Simulation summary

compound & symmetry & case & theory & remark & result \\
\hline
AsNbP & P4/nmm & on the lattice of HfAsP & PBEsol+DMFT & - & largest long-lived d-shell local moment in the paramagnetic state 0.074 Bohr magnetons; maximum short-time (τ = 0) d-shell moment 1.709 Bohr magnetons; quasiparticle mass enhancement 1.058 \\
Be$_{3}$Te$_{5}$Zn$_{2}$ & I$\bar{4}$m2 & - & r²SCAN & - & enthalpy of formation -0.49 eV per atom \\
CoTa$_{2}$ & I4/mcm & -3% biaxial strain in the (001) plane & EAM (force field) & - & strain energy E$_{s}$ 21.06 meV atom⁻¹; mean in-plane stress σ$_{∥}$ (positive = tensile) -6.921 GPa \\
Se$_{5}$V$_{2}$ & P2$_{1}$/m & - & PBEsol+SOC & - & net magnetic moment μ 0.18 μ_B/atom \\
AuCuY$_{2}$ & Fm$\bar{3}$m & - & r²SCAN & without LO-TO splitting & highest phonon wavenumber at q = 0 (without LO–TO splitting) 165 1/cm \\
KNaScTe$_{4}$Y & P2/m & - & r2SCAN+D3(BJ) & - & lowest zone-center optical phonon frequency (negative if imaginary) 54.98 1/cm \\
HfLi & P4/nmm & - & AM05 & - & calculated bandgap energy 0.00 eV \\
AgHg$_{2}$InTe$_{4}$ & I$\bar{4}$2m & - & GGA-PBEsol & - & volume 33.8 Å³/atom \\
Cu$_{2}$PdV & I4/mmm & - & GGA-PBEsol & - & volume 12.5 Å³/atom \\
Ga$_{3}$InP$_{3}$Sb & P3m1 & - & GGA-PBEsol & - & volume 23.4 Å³/atom \\
BaZnOTe & P3m1 & - & GGA-PBEsol & - & polarization-averaged long-wavelength refractive index 2.545 \\
GeSi$_{3}$ & R$\bar{3}$ & +1% biaxial strain in the (0001) plane & LDA & - & calculated bandgap energy 0.00 eV \\